VZrO4(0 0 1) slab (I4_1/a, No. 88), terminated by 2 O over ZrV | r2SCAN+U | surface energy 1.05 J/m²
hafnium(IV) oxide (HfO2), vacancy-assisted diffusion of substitutional indium on hafnium sites, polar orthorhombic, charge state -5 | RPA+ on HSE06's orbitals (remark: The guest and the vacancy have formal charges of one sign, so they may repel, and be kept together only by the definition; The r2SCAN search in 96 sites also met a path whose top is at only about 2.2 eV; this method missed its lab check) | E_mig (within the (0 1 0) plane) 2.87 eV
CaSr2O3 (P-3m1, No. 164), Eu_Ca, in the growth that favours it most | r2SCAN with HSE06 band edges | ΔE_f(q = +2) with the Fermi energy at the VBM -3.64 eV | ΔE_f(q = +1) with the Fermi energy at the VBM -3.11 eV | ΔE_f(q = 0) with the Fermi energy at the VBM 0.01 eV
rock-salt ScN (Fm-3m), (210) surface, ending in ScN over ScN, from the bulk band edges | hybrid DFT (HSE06) | E_vac − E_CBM 3.11 eV
ZnY2O4 (C2/m, No. 12), Zn_Y, site 4i at 0.11 0 0.45 | r2SCAN with HSE06 band edges | transition level ε(0/-) measured from the VBM 1.12 eV | transition level ε(0/-) measured down from the CBM 3.50 eV
Mg0.733Ca0.267CN2 (R-3m, No. 166), random mixed crystal | hybrid DFT (HSE06) | calculated E_g (with SOC) 5.15 eV | smallest direct gap among the calculated k-points 5.80 eV | calculated E_g bowing factor -0.10 eV
BaB2Se6 (Cmce), S on Se's site, site 8f at 0 0.1 0.36, in the growth that favours it most | r2SCAN with HSE06 band edges (remark: further charges may be stable) | ΔE_f(q = 0) with the Fermi energy at the VBM 0.11 eV
ZrCuNaS3 (Cmcm, No. 63), V_Na | hybrid DFT (HSE06) | transition level ε(0/-) measured from the VBM 0.00 eV | transition level ε(0/-) measured down from the CBM 1.40 eV
Zn2SeS (P-4m2, No. 115), V_S (q = 0), S-rich | DFT (r2SCAN) | formation energy before geometry optimization 4.58 eV | change in net magnetisation 0.0 μ_B
monoclinic monocalcium gallate(0 0 1) slab, terminated by 2 O over O, O, CaGa, CaGa, Ga, Ga, O, O, 2 O, 2 O, O, O, Ga, Ga, CaGa and Ga, from the bulk band edges | hybrid DFT (HSE06) | E_vac − E_CBM 3.09 eV
SrBa3O4 (Cmmm, No. 65), V_Ba, site 2a at 0 0 0 | r2SCAN with HSE06 band edges (remark: further charges may be stable) | number of unpaired electrons (q = -1) 1 | number of unpaired electrons (q = -2) 0.00
NbTaLi2O6 (R3, No. 146), Li_Nb | r2SCAN with HSE06 band edges | transition level ε(+/0) measured from the VBM 1.69 eV | transition level ε(+/0) measured down from the CBM 3.41 eV | transition level ε(0/4-) measured from the VBM 1.97 eV | transition level ε(0/4-) measured down from the CBM 3.13 eV